Crystal & Case & Method & Remark & Quadrupole coupling C_Q of ⁷¹Ga [MHz] & Field-gradient asymmetry η \\
\hline
amorphous InGaZnO4 (cooled at 3 K/ps) & Ga atom (bonded to 4 O and 1 H; to 4 O without the defect; 1.95 Å from the defect) at an O vacancy holding one H (charge -1; as H on metal; the missing O was bonded to 3 In; nearest metals In at 1.9 Å, In at 1.9 Å, In at 2.0 Å, Zn at 2.9 Å and Ga at 3.5 Å) & DFT (r2SCAN) & such values missed their lab check; a learned potential made the glass; metals trap two of the electrons, and in HSE06 such forms are almost never as stable as charge +1; includes a lasting rearrangement of the glass & 6.0 & 0.39 \\